Relaxed structures from a DFT study of the aqueous cleavage of the Si-O bond of Si(CH3)2-O in the ring Si(CH3)2O(SiH2O) (a cluster model of a low-k organosilicate) by F⁻; 3 further explicit waters

They can include metastable forms and fragments. Learned potentials proposed many of the starting structures.

The reactants' complex (2 C, 1 F, 14 H, 5 O and 2 Si atoms, charge -1, singlet), relaxed in B3LYP-D4 in a continuum of water:
24
pbc="F F F"
C 1.481 0.664 1.591
Si 1.005 1.031 -0.147
C -0.32 2.29 -0.353
O 0.701 -0.398 -1.055
Si 2.027 -0.104 -2.055
O 2.34 1.29 -1.177
F -2.428 -2.208 0.702
O -2.079 -0.917 -1.563
O -2.34 -0.21 2.34
O 0.138 -2.738 0.529
H 2.274 -0.098 1.633
H 0.604 0.295 2.147
H 1.839 1.58 2.089
H -0.571 2.432 -1.415
H 0.008 3.255 0.068
H -1.229 1.977 0.187
H 1.65 0.151 -3.457
H 3.079 -1.129 -1.936
H -1.123 -0.729 -1.511
H -2.262 -1.411 -0.72
H -2.008 0.534 1.817
H -2.375 -0.977 1.698
H -0.839 -2.583 0.626
H 0.427 -1.998 -0.036

The products' complex (2 C, 1 F, 14 H, 5 O and 2 Si atoms, charge -1, singlet), relaxed in B3LYP-D4 in a continuum of water:
24
pbc="F F F"
C 2.726 -0.972 -2.204
Si 1.577 -0.219 -0.972
C 2.206 -0.149 0.764
O 0.112 -0.93 -1.061
Si -1.3 -1.23 -0.227
O -1.808 0.036 0.607
F 1.345 1.343 -1.442
O -1.053 0.31 3.132
O -4.372 0.717 0.744
O -1.122 2.494 -0.214
H 2.297 -0.934 -3.218
H 3.692 -0.442 -2.212
H 2.915 -2.028 -1.949
H 1.498 0.388 1.414
H 2.334 -1.169 1.162
H 3.18 0.364 0.811
H -2.266 -1.658 -1.277
H -1.011 -2.402 0.65
H -0.091 0.421 3.108
H -1.319 0.201 2.171
H -4.469 1.471 0.144
H -3.407 0.457 0.671
H -1.381 1.577 0.084
H -0.285 2.358 -0.685

An intermediate (2 C, 1 F, 14 H, 5 O and 2 Si atoms, charge -1, singlet), relaxed in B3LYP-D4 in a continuum of water:
24
pbc="F F F"
C 1.422 -1.591 1.057
Si 0.551 0.059 0.938
C -0.183 0.859 2.459
O 0.559 0.914 -0.576
Si 1.998 1.734 -0.356
O 2.221 1.064 1.103
F -1.003 -0.677 0.451
O -0.89 0.378 -2.826
O -2.939 0.842 -0.847
O -1.136 -2.266 -1.767
H 1.913 -1.816 0.094
H 2.21 -1.562 1.825
H 0.732 -2.418 1.284
H 0.568 0.929 3.261
H -1.061 0.315 2.839
H -0.499 1.888 2.218
H 1.804 3.206 -0.375
H 2.997 1.38 -1.398
H -0.325 0.617 -2.051
H -1.022 -0.584 -2.7
H -2.413 0.82 -1.672
H -2.364 0.343 -0.234
H -2.023 -2.655 -1.811
H -1.118 -1.777 -0.916

A reactant or product on its own (2 C, 8 H, 2 O and 2 Si atoms, singlet), relaxed in B3LYP-D4 in a continuum of water:
14
pbc="F F F"
C 1.125 1.168 1.048
Si 0.122 0.085 -0.052
C 0.651 0.072 -1.816
O -1.561 0.318 0.138
Si -1.759 -1.229 0.76
O -0.108 -1.485 0.586
H 0.759 1.131 2.085
H 1.082 2.212 0.694
H 2.181 0.851 1.033
H 0.601 1.091 -2.234
H 1.694 -0.275 -1.897
H 0.01 -0.589 -2.418
H -2.584 -2.106 -0.092
H -2.213 -1.246 2.164

A reactant or product on its own (2 C, 1 F, 9 H, 2 O and 2 Si atoms, singlet), relaxed in B3LYP-D4 in a continuum of water:
16
pbc="F F F"
C 0.785 1.503 0.731
Si -0.667 0.59 0.049
C -2.084 0.354 1.204
F -1.216 1.455 -1.229
O -0.216 -0.862 -0.566
Si 0.822 -1.784 -1.43
O 2.345 -1.15 -1.45
H 0.478 2.49 1.114
H 1.237 0.936 1.561
H 1.554 1.653 -0.044
H -2.452 1.325 1.572
H -2.915 -0.171 0.706
H -1.767 -0.246 2.073
H 0.823 -3.129 -0.814
H 0.406 -1.812 -2.845
H 2.868 -1.151 -0.633
